Simulation summary

Task: estimate the DD-r²SCAN result for the Ga–La complex (Ga<sub>Al</sub>–La<sub>Al</sub>) in alpha-Al<sub>2</sub>O<sub>3</sub> (space group R-3c) (lowest-energy structure taken separately for each charge) (remark: the supercell may bias an open shell's anisotropy; not checked against measurements).
Answer: lowest of the three principal elastic dipole components, charge +1, Fermi level pinned to the VBM (positive = lattice dilation) 33.6 eV, median eigenvalue of P<sub>ij</sub> for q = +1 and E<sub>F</sub> = E<sub>v</sub> (positive = lattice expansion) 35.8 eV and highest elastic dipole principal value for the defect with charge +1, Fermi level at the top of the valence band (expansion positive) 42.7 eV

Task: estimate the HSE06 hybrid DFT result for Al on Si's site next to C on Si's site in α-quartz SiO2 (space group P3221) (in its lowest form at each charge) (remark: the supercell may bias an open shell's anisotropy; not checked against measurements).
Answer: lowest of the three principal elastic dipole components, charge +1, Fermi level pinned to the VBM (positive = lattice dilation) -6.2 eV, median eigenvalue of P<sub>ij</sub> for q = +1 and E<sub>F</sub> = E<sub>v</sub> (positive = lattice expansion) -3.1 eV and highest elastic dipole principal value for the defect with charge +1, Fermi level at the top of the valence band (expansion positive) 7.4 eV

Task: estimate the DD-r²SCAN result for Na on Cd's site next to a vacancy of Cd in zinc-blende CdTe (space group F-43m) (in its lowest form at each charge) (remark: not checked against measurements).
Answer: lowest of the three principal elastic dipole components, charge -1, Fermi level pinned to the VBM (positive = lattice dilation) -9.5 eV, median eigenvalue of P<sub>ij</sub> for q = -1 and E<sub>F</sub> = E<sub>v</sub> (positive = lattice expansion) -2.7 eV and highest elastic dipole principal value for the defect with charge -1, Fermi level at the top of the valence band (expansion positive) -1.8 eV

Q: What does HSE06 hybrid DFT give for interstitial Sb in c-BN (in the lowest-energy configuration along its migration path) (remark: depends on the cell's size; a rival form or path lies close; not checked against measurements)?
A: The lowest of the three principal elastic dipole components, charge +3, Fermi level pinned to the VBM (positive = lattice dilation) is 53.8 eV, the median eigenvalue of P<sub>ij</sub> for q = +3 and E<sub>F</sub> = E<sub>v</sub> (positive = lattice expansion) is 63.7 eV and the highest elastic dipole principal value for the defect with charge +3, Fermi level at the top of the valence band (expansion positive) is 63.7 eV.